Relaxed structures from a DFT study of interstitial Be at the As core of the 90° Shockley partial in GaAs (F-43m)

They can include metastable forms and reference structures, such as a clean host or a free molecule. Learned potentials proposed many of the starting structures, and made any amorphous part.

The defect in the dipole's cell (As288BeGa288, charge -2), relaxed in r2SCAN:
577
Lattice="19.6274 -19.6999 0.0151 21.968 19.6999 -0.0305 0 0 16.0337" pbc="T T T"
As 20.445 -16.82 0.029
Ga 22.731 -15.986 0.022
As 15.676 -13.533 0.02
As 22.627 -13.529 0.013
Ga 17.998 -12.71 0.019
As 10.98 -10.271 0.026
As 17.967 -10.249 0.013
Ga 20.287 -9.43 0.008
As 20.323 -6.972 0.006
Ga 29.506 -6.191 -0.002
Ga 8.6 -6.119 0.02
Ga 15.698 -6.143 0.003
Ga 22.642 -6.144 -0.001
As 8.511 -3.66 0.022
As 15.825 -3.686 -0.003
As 22.765 -3.686 -0.003
Ga 3.838 -2.864 0.024
Ga 18.183 -2.868 0.002
As 18.517 -0.423 0.001
As 38.235 -0.438 0.008
Ga 1.201 0.429 0.048
As 35.447 2.828 0.016
As 21.123 2.873 -0.009
Ga 30.594 3.619 0.007
Ga 37.76 3.709 0.003
Ga 16.63 3.759 -0.005
As 30.593 6.106 -0.007
As 16.703 6.193 -0.009
As 23.571 6.166 -0.011
Ga 32.939 6.931 0.003
Ga 18.998 6.994 -0.01
Ga 25.902 6.983 -0.013
As 19.025 9.438 -0.012
As 25.943 9.444 -0.009
Ga 14.438 10.197 -0.012
Ga 21.323 10.262 -0.011
Ga 28.27 10.266 -0.006
As 14.42 12.623 -0.002
As 21.298 12.713 -0.013
As 28.249 12.73 -0.01
Ga 23.597 13.543 -0.009
As 23.506 15.996 -0.012
Ga 18.87 16.796 -0.011
Ga 31.867 -3.058 0.092
As 3.518 -0.41 0.097
Ga 7.919 0.404 0.06
Ga 13.874 0.626 0.273
As 32.394 -0.667 0.451
Ga 11.637 0.618 1.31
As 34.565 -0.622 1.768
Ga 12.176 -6.057 1.947
As 12.239 -3.572 1.855
As 28.735 -0.44 1.947
Ga 24.318 0.428 1.946
Ga 39.377 0.458 1.947
As 10.962 2.94 1.897
Ga 8.702 7.029 1.944
As 16.989 -16.809 2.034
Ga 19.296 -15.979 2.033
As 19.17 -13.528 2.023
As 26.046 -13.494 1.991
Ga 14.456 -12.764 2.024
Ga 21.476 -12.706 2.016
As 14.458 -10.276 2.016
As 21.44 -10.252 2.01
As 28.302 -10.241 1.984
Ga 30.607 -9.478 1.996
Ga 9.815 -9.402 2.03
Ga 16.792 -9.441 2.019
Ga 23.743 -9.418 2.006
As 30.595 -7.052 2.004
As 16.835 -6.97 2.021
As 23.772 -6.967 2.003
As 9.83 -6.906 2.019
Ga 32.91 -6.354 2.04
Ga 19.172 -6.153 2.012
Ga 26.08 -6.148 1.994
As 5.042 -3.669 2.037
As 19.301 -3.692 2.016
As 26.177 -3.695 1.992
Ga 35.1 -3.038 1.961
Ga 21.641 -2.855 2
Ga 28.49 -2.898 1.996
Ga 14.678 -2.811 1.98
As 21.956 -0.407 1.988
Ga 17.483 0.413 2.028
As 4.245 2.878 2.012
As 17.704 2.872 1.998
As 24.612 2.878 1.974
Ga 34.124 3.507 2.006
Ga 20.007 3.703 1.999
Ga 26.981 3.678 1.968
Ga 6.496 3.765 1.967
Ga 13.204 3.83 1.966
As 34.096 6.031 2.014
As 27.072 6.149 1.981
As 13.265 6.248 1.993
As 20.12 6.158 1.996
Ga 15.572 6.991 1.998
Ga 22.43 6.988 1.996
Ga 29.42 6.958 1.999
As 15.582 9.423 2.001
As 22.472 9.445 1.997
As 29.454 9.442 1.994
Ga 17.874 10.238 1.992
Ga 24.787 10.273 1.997
As 17.847 12.68 1.985
As 24.769 12.733 1.999
Ga 20.133 13.513 1.99
Ga 27.087 13.57 2.002
As 20.043 15.965 1.98
Ga 22.316 16.814 1.985
As 22.038 19.277 1.987
As 32.882 -3.953 2.087
Ga 7.359 -2.79 2.072
As 15.197 -0.4 2.058
Ga 4.687 0.432 2.088
Ga 31.018 0.373 2.135
As 31.66 2.776 2.063
As 7.063 -0.333 2.213
As 11.75 -0.36 3.634
Ga 11.192 -2.751 3.916
Be 33.936 -0.302 3.933
Ga 9.857 3.815 3.928
As 9.846 6.246 3.939
As 20.446 -16.82 4.038
Ga 22.737 -15.986 4.033
As 15.666 -13.549 4.031
As 22.622 -13.534 4.021
Ga 17.992 -12.723 4.028
Ga 24.913 -12.701 4.01
As 10.975 -10.285 4.029
As 17.964 -10.264 4.019
As 24.874 -10.251 4.007
Ga 13.292 -9.406 4.012
Ga 20.284 -9.439 4.015
Ga 27.17 -9.435 3.995
As 20.323 -6.982 4.01
As 27.176 -6.996 4.001
As 13.318 -6.913 3.987
Ga 29.478 -6.223 4.008
Ga 15.672 -6.118 4.023
Ga 22.639 -6.144 4.005
Ga 8.678 -6.009 4.03
As 29.503 -3.79 4.014
As 36.26 -3.776 3.984
As 22.761 -3.69 4
As 15.769 -3.649 4.03
As 8.708 -3.5 4.037
Ga 3.8 -2.874 4.029
Ga 18.149 -2.852 4.015
Ga 25.081 -2.856 3.998
As 38.386 -0.474 3.951
As 3.469 -0.417 4.032
As 25.355 -0.406 3.98
Ga 1.151 0.425 4.024
Ga 14.047 0.399 4.045
Ga 20.841 0.42 4.016
Ga 27.676 0.434 3.977
As 35.426 2.791 4.038
As 14.277 2.875 3.953
As 21.137 2.872 3.997
As 28.096 2.868 3.998
As 7.576 3.006 3.996
Ga 16.572 3.688 3.996
Ga 23.471 3.703 3.989
Ga 37.756 3.7 4.011
As 16.677 6.143 4.001
As 30.562 6.123 4.021
As 23.587 6.165 3.993
Ga 32.918 6.913 4.014
Ga 12.136 7.034 3.995
Ga 18.976 6.968 4.001
Ga 25.919 6.988 3.991
As 19.009 9.421 4.001
As 12.13 9.459 3.995
As 25.967 9.459 3.995
Ga 14.445 10.205 4.015
Ga 21.309 10.251 4.001
Ga 28.299 10.3 4
As 14.43 12.626 4.035
As 21.279 12.706 4.003
As 28.31 12.784 3.999
Ga 16.701 13.48 3.988
Ga 23.579 13.533 3.999
As 23.473 15.988 3.999
Ga 18.896 16.748 3.995
Ga 31.792 -3.051 4.071
As 31.866 -0.621 4.135
As 18.496 -0.407 4.071
Ga 30.496 3.648 4.063
Ga 8.089 0.62 4.297
Ga 36.254 0.49 4.39
Ga 10.321 0.611 5.335
As 10.942 2.936 5.908
As 16.965 -16.841 6.049
Ga 19.274 -15.999 6.043
As 19.159 -13.542 6.034
As 26.046 -13.491 6.026
Ga 14.441 -12.775 6.033
Ga 21.467 -12.716 6.027
As 14.453 -10.286 6.011
As 21.432 -10.26 6.02
As 28.311 -10.239 5.994
Ga 16.787 -9.454 6.02
Ga 9.813 -9.41 6.032
Ga 23.735 -9.422 6.009
Ga 30.612 -9.448 6.01
As 16.837 -6.987 6.011
As 23.762 -6.971 6.01
As 30.611 -7.021 6.012
As 9.828 -6.914 6.031
Ga 19.171 -6.164 6.012
Ga 32.911 -6.245 6.042
Ga 12.172 -6.061 6.01
Ga 26.068 -6.149 6.006
As 5.014 -3.7 6.022
As 19.3 -3.706 6.005
As 26.159 -3.699 6.008
As 12.227 -3.572 6.007
Ga 35.169 -2.971 6.006
Ga 21.636 -2.868 6.003
Ga 28.464 -2.88 6.02
Ga 7.318 -2.812 6.019
As 34.842 -0.551 5.991
As 21.945 -0.42 6.008
As 28.707 -0.433 5.994
Ga 24.259 0.436 5.99
As 31.636 2.728 6.048
As 4.239 2.883 6.025
As 17.684 2.865 6.006
As 24.591 2.882 6.003
Ga 34.075 3.498 6.047
Ga 13.231 3.728 5.967
Ga 20.002 3.687 6
Ga 26.948 3.703 6.009
Ga 6.501 3.768 6.024
As 34.081 6.024 6.012
As 20.117 6.147 6.002
As 13.255 6.177 5.983
As 27.06 6.166 6.007
Ga 8.71 7.023 5.959
Ga 15.554 6.971 6.006
Ga 22.431 6.975 6
Ga 29.407 6.97 6.026
As 15.575 9.41 6.02
As 22.469 9.433 6.002
As 29.448 9.449 6.013
Ga 17.866 10.242 6.004
Ga 24.784 10.257 6.001
As 17.834 12.69 6.008
As 24.758 12.716 6
Ga 20.123 13.521 6.011
Ga 27.073 13.546 5.997
As 20.028 15.974 6.024
Ga 22.308 16.818 6.009
As 22.051 19.283 6.024
As 32.905 -3.831 6.078
Ga 14.634 -2.783 6.057
As 6.77 -0.4 6.096
Ga 4.495 0.42 6.066
Ga 17.307 0.42 6.07
Ga 39.342 0.406 6.056
As 14.916 -0.331 6.198
Ga 31.06 0.267 6.241
As 10.207 -0.386 7.638
Ga 10.819 -2.776 7.915
Ga 9.872 3.786 7.927
As 20.44 -16.826 8.048
Ga 22.726 -15.99 8.039
As 15.654 -13.561 8.037
As 22.623 -13.534 8.03
Ga 17.977 -12.726 8.036
Ga 24.903 -12.669 8.018
As 10.971 -10.287 8.037
As 17.954 -10.264 8.029
As 24.873 -10.229 8.014
Ga 13.299 -9.438 8.017
Ga 20.275 -9.44 8.024
Ga 27.175 -9.424 7.997
As 13.347 -6.96 7.992
As 20.31 -6.983 8.022
As 27.189 -6.985 8.003
Ga 22.627 -6.152 8.016
Ga 29.491 -6.191 8.01
Ga 8.599 -6.121 8.036
Ga 15.693 -6.15 8.018
As 29.55 -3.76 8.005
As 8.511 -3.662 8.038
As 15.821 -3.691 8.012
As 22.737 -3.697 8.016
Ga 3.83 -2.866 8.041
Ga 18.179 -2.873 8.015
Ga 25.053 -2.861 8.007
As 18.513 -0.428 8.014
As 25.309 -0.409 8.01
As 38.172 -0.439 8.019
Ga 20.832 0.42 8.002
Ga 27.628 0.42 7.977
As 35.386 2.791 8.033
As 7.631 2.886 8.003
As 21.124 2.87 8.01
As 28.089 2.854 8.013
As 14.354 3.007 8.004
Ga 23.456 3.704 8.012
Ga 37.709 3.676 8.019
Ga 16.636 3.756 8.011
As 30.563 6.102 8.033
As 9.84 6.22 7.958
As 16.707 6.191 8.011
As 23.574 6.162 8.011
Ga 32.915 6.909 8.02
Ga 12.137 7.003 7.983
Ga 19 6.997 8.006
Ga 25.904 6.979 8.017
As 12.132 9.433 7.986
As 19.023 9.443 8.008
As 25.943 9.441 8.013
Ga 14.429 10.232 8.019
Ga 21.323 10.263 8.008
Ga 28.271 10.259 8.021
As 14.403 12.665 8.041
As 21.292 12.714 8.011
As 28.25 12.725 8.011
Ga 16.682 13.496 8.017
Ga 23.593 13.541 8.007
As 23.496 15.995 8.009
Ga 18.848 16.805 8.022
As 36.229 -3.769 8.052
Ga 31.818 -2.896 8.074
As 3.5 -0.412 8.114
Ga 1.174 0.421 8.08
Ga 7.92 0.404 8.078
Ga 30.505 3.615 8.054
As 32.275 -0.536 8.158
Ga 35.803 0.352 8.17
Ga 13.88 0.626 8.286
Ga 11.641 0.618 9.324
As 12.239 -3.574 9.87
As 10.965 2.94 9.913
As 16.966 -16.833 10.043
Ga 19.268 -15.993 10.044
As 19.161 -13.538 10.035
As 26.048 -13.494 10.005
Ga 14.449 -12.767 10.044
Ga 21.467 -12.715 10.03
As 14.456 -10.278 10.03
As 21.433 -10.26 10.025
As 28.31 -10.238 9.996
Ga 30.621 -9.474 10.003
Ga 9.814 -9.406 10.043
Ga 16.788 -9.443 10.035
Ga 23.735 -9.426 10.021
As 30.616 -7.051 9.998
As 16.83 -6.973 10.038
As 23.762 -6.977 10.017
As 9.829 -6.909 10.033
Ga 19.166 -6.157 10.029
Ga 26.068 -6.161 10.006
Ga 12.176 -6.059 9.961
As 19.288 -3.697 10.036
As 26.156 -3.711 10.003
Ga 21.623 -2.861 10.023
Ga 28.461 -2.902 9.992
Ga 14.678 -2.812 9.996
As 28.712 -0.453 9.955
As 21.894 -0.409 10.034
Ga 17.485 0.41 10.045
Ga 24.224 0.435 10.015
Ga 39.306 0.411 10.009
As 4.245 2.877 10.027
As 17.705 2.867 10.015
As 24.595 2.878 10.021
Ga 20.007 3.7 10.018
Ga 26.969 3.686 10.03
Ga 6.496 3.765 9.982
Ga 13.207 3.831 9.981
As 34.088 6.037 10.022
As 20.121 6.156 10.012
As 27.066 6.154 10.024
As 13.266 6.251 10.008
Ga 29.422 6.941 10.048
Ga 8.705 7.032 9.958
Ga 15.571 6.996 10.013
Ga 22.43 6.988 10.015
As 15.581 9.43 10.016
As 22.472 9.445 10.014
As 29.455 9.43 10.026
Ga 17.872 10.248 10.013
Ga 24.786 10.275 10.016
As 17.84 12.69 10.015
As 24.768 12.735 10.016
Ga 20.123 13.528 10.011
Ga 27.086 13.571 10.019
As 20.027 15.977 10.012
Ga 22.302 16.817 10.007
As 21.999 19.274 10.011
Ga 32.891 -6.207 10.064
As 32.87 -3.781 10.1
As 5.04 -3.667 10.052
Ga 35.119 -2.856 10.054
Ga 7.358 -2.79 10.087
As 34.626 -0.482 10.115
As 15.198 -0.401 10.074
Ga 31.083 0.276 10.118
Ga 4.679 0.43 10.102
As 31.681 2.724 10.061
Ga 34.122 3.516 10.051
As 7.058 -0.333 10.228
As 11.752 -0.361 11.649
Ga 11.193 -2.752 11.931
Ga 27.655 0.381 11.949
Ga 35.959 0.365 11.923
Ga 9.857 3.816 11.943
As 20.435 -16.824 12.048
Ga 22.727 -15.992 12.046
As 15.68 -13.543 12.041
As 22.616 -13.54 12.034
Ga 17.996 -12.716 12.039
Ga 24.907 -12.712 12.024
As 10.976 -10.276 12.044
As 17.969 -10.258 12.034
As 24.865 -10.266 12.021
Ga 27.161 -9.46 12.006
Ga 13.297 -9.399 12.025
Ga 20.286 -9.437 12.029
As 20.323 -6.981 12.027
As 27.16 -7.029 12.009
As 13.318 -6.908 12.002
Ga 29.47 -6.302 11.999
Ga 15.673 -6.114 12.04
Ga 22.637 -6.148 12.02
Ga 8.679 -6.01 12.045
As 29.471 -3.894 11.979
As 36.257 -3.756 12.024
As 22.752 -3.695 12.019
As 15.766 -3.647 12.05
Ga 3.799 -2.871 12.043
Ga 18.146 -2.853 12.038
Ga 25.069 -2.867 12.007
As 3.461 -0.416 12.046
As 25.331 -0.417 12.009
As 38.283 -0.431 12.04
Ga 1.138 0.421 12.037
As 28.133 2.82 12.03
As 35.445 2.815 12.034
As 14.275 2.875 11.97
As 21.129 2.874 12.024
As 7.576 3.007 12.011
Ga 16.571 3.685 12.011
Ga 23.46 3.712 12.02
Ga 37.742 3.697 12.014
As 16.677 6.139 12.012
As 9.846 6.248 11.954
As 23.582 6.173 12.018
Ga 32.93 6.925 12.022
Ga 12.137 7.037 12.01
Ga 18.975 6.965 12.014
Ga 25.913 7 12.019
As 19.011 9.417 12.013
As 12.13 9.462 12.01
As 25.966 9.468 12.017
Ga 14.438 10.228 12.018
Ga 21.308 10.255 12.016
Ga 28.3 10.305 12.02
As 14.422 12.656 12.025
As 21.28 12.709 12.015
As 28.311 12.788 12.016
Ga 16.695 13.505 12.019
Ga 23.578 13.538 12.015
As 23.474 15.992 12.014
Ga 18.882 16.812 12.021
As 8.709 -3.5 12.051
Ga 31.704 -3.025 12.12
As 18.479 -0.407 12.103
Ga 14.047 0.399 12.062
Ga 20.814 0.424 12.061
Ga 30.574 3.56 12.073
As 30.59 6.068 12.06
Ga 8.09 0.621 12.309
As 31.223 -0.622 12.541
Ga 10.321 0.611 13.348
As 28.941 -0.592 13.778
As 10.94 2.937 13.924
As 19.164 -13.536 14.047
As 26.044 -13.492 14.042
Ga 14.5 -12.711 14.04
Ga 21.47 -12.715 14.042
As 21.432 -10.26 14.036
As 14.48 -10.241 14.028
As 28.31 -10.244 14.01
Ga 30.613 -9.459 14.031
Ga 9.816 -9.407 14.048
Ga 16.81 -9.427 14.036
Ga 23.734 -9.43 14.024
As 16.849 -6.967 14.029
As 23.76 -6.98 14.025
As 30.609 -7.032 14.028
As 9.829 -6.911 14.049
Ga 32.913 -6.273 14.046
Ga 19.183 -6.152 14.031
Ga 26.068 -6.178 14.015
Ga 12.173 -6.059 14.027
As 5.016 -3.695 14.035
As 19.308 -3.697 14.027
As 26.146 -3.733 14.013
As 12.226 -3.57 14.024
Ga 28.454 -2.984 13.965
Ga 21.645 -2.862 14.026
Ga 35.106 -2.922 14.005
Ga 7.32 -2.811 14.034
As 34.917 -0.453 13.956
As 21.957 -0.414 14.036
Ga 24.276 0.438 14.016
Ga 39.347 0.426 14.041
As 4.236 2.883 14.038
As 17.677 2.866 14.026
As 24.605 2.885 14.02
Ga 13.228 3.729 13.985
Ga 19.993 3.691 14.02
Ga 26.971 3.698 14.001
Ga 34.241 3.667 14.033
Ga 6.498 3.767 14.039
As 20.112 6.149 14.019
As 34.151 6.137 14.03
As 13.252 6.178 14.001
As 27.068 6.163 14.02
Ga 8.709 7.019 13.976
Ga 15.553 6.967 14.013
Ga 22.423 6.982 14.017
Ga 29.419 6.964 14.03
As 15.576 9.406 14.015
As 22.467 9.438 14.017
As 29.453 9.446 14.026
Ga 17.87 10.23 14.016
Ga 24.781 10.265 14.018
As 17.848 12.674 14.01
As 24.759 12.722 14.015
Ga 20.128 13.527 14.022
Ga 27.073 13.552 14.012
As 20.039 15.981 14.023
Ga 22.316 16.826 14.026
As 22.054 19.289 14.048
As 16.971 -16.824 14.059
Ga 19.275 -15.992 14.056
As 32.886 -3.848 14.073
Ga 14.632 -2.782 14.077
As 6.773 -0.398 14.108
Ga 4.498 0.421 14.075
Ga 17.295 0.422 14.097
As 31.914 2.792 14.093
As 14.907 -0.33 14.219
Ga 32.628 0.394 14.247
As 10.207 -0.384 15.653
Ga 10.818 -2.774 15.932
Ga 27.864 0.42 15.896
Ga 9.869 3.784 15.944
Ga 24.907 -12.666 16.035
As 24.877 -10.225 16.031
Ga 13.309 -9.426 16.037
Ga 27.181 -9.421 16.015
As 27.199 -6.978 16.023
As 13.351 -6.95 16.011
As 36.25 -3.787 15.995
As 29.547 -3.744 16.017
Ga 25.091 -2.854 16.016
As 25.471 -0.41 15.954
Ga 20.838 0.423 16.023
Ga 35.921 0.396 15.99
As 7.628 2.886 16.019
As 28.174 2.863 15.979
As 14.35 3.008 16.022
Ga 23.455 3.709 16.017
As 9.837 6.218 15.976
Ga 12.134 7.001 16.003
As 12.128 9.432 16.011
Ga 16.697 13.47 16.008
